{"compound": "cubic Ba₃BiO", "space_group": "Pm-3m, no. 221", "system": "+2% biaxial strain parallel to (111)", "method": "WC", "DOS near EF (about ±0.2 eV) [states/eV per atom]": 0.492, "total energy per atom referenced to zero strain [meV per atom]": 6.034, "mean in-plane normal stress in the tension-positive convention [GPa]": 1.474}